Calculated properties

Calculations on the boron–vacancy complex (B(Al)–V(Al)) in aluminum nitride (charge 0, spin 3/2, about C1 symmetry, nucleus: N with 3 Al at 1.86 to 1.88 Å, 3.51 Å from the atom with the most spin) with HSE06 yield a principal ¹⁴N hyperfine value (smallest in size) of -0.51 MHz, a principal ¹⁴N hyperfine value (middle in size) of -0.56 MHz, a principal ¹⁴N hyperfine value (largest in size) of 32.3 MHz and a core-polarization part of the isotropic ¹⁴N hyperfine coupling of -10.9 MHz. With r²SCAN, we obtain for an O atom (bonded to 3 In; to 4 In without the defect; 3.54 Å from the defect) at interstitial H (charge +1; as a hydroxyl; nearest metals In at 2.8 Å, Zn at 2.9 Å, In at 3.0 Å, Zn at 3.0 Å and In at 3.1 Å) in amorphous InGaZnO4 of low density (5.24 g/cm³) (remark: such values missed their lab check; a learned potential made the glass; includes a lasting rearrangement of the glass) a quadrupole coupling C_Q of ¹⁷O of 4.49 MHz and a field-gradient asymmetry η of 0.45. Calculations on CF3C(O)CC(CF3)O/Ir(111) with rev-vdW-DF2 yield a net Bader charge on the adsorbate of -0.76 e, a work function change on adsorption (one adsorbate per 1.61 nm²) of 0.07 eV and a highest harmonic wavenumber of the adsorbate of 1446 cm-1. Calculations on B-doped wurtzite GaN with B on 16.7% of cation sites ((0001) film at +2% biaxial strain, one quasi-random Ga40B8N48 cell, uniform polarization reversal through the layered hexagonal structure) with r²SCAN+rVV10 yield a spontaneous polarization (half the charge switched along c) of 137.9 μC/cm², a mean travel of the anions relative to the cations of 1.203 Å and an effective charge of an anion over its travel of -3.02 e. With LDA, we obtain for Y-doped wurtzite GaN with Y on 16.7% of cation sites ((0001) film at -3% biaxial strain, one quasi-random Ga40Y8N48 cell, uniform polarization reversal through the layered hexagonal structure) (remark: not checked against measurements) a switching barrier of 548.5 meV per formula unit and an energy of the reversed state relative to the start, with the dopants left in place of 4.3 meV per formula unit. With PBE0-D3(BJ)//ωB97X-D3(BJ), we obtain for electron-attachment-induced SH loss from gas-phase SeH(SH) giving SeH⁻ (remark: not checked against measurements) a thermochemical threshold energy at 0 K of 0.31 eV. With PBE0-D3(BJ)/SMD//B3LYP-D4, we obtain for the HF2⁻-induced Si-Si cleavage of Si(OSiH3)2(SiH3)-SiH3 in water (a cluster model of the Si side of the Si/native oxide interface) (3 further explicit waters, etchant at 1 mol/L, associative path) (remark: this method missed its lab check) a Gibbs energy of the product complex relative to the separated reactants (25 °C) of -85.5 kJ/mol. With r²SCAN-D4//ωB97X-D3(BJ), we obtain for the gas-phase dissociation SiF4(NMe3) → SiF4 + NMe3 (remark: not checked against measurements) a bond dissociation energy at 0 K of 0.53 eV.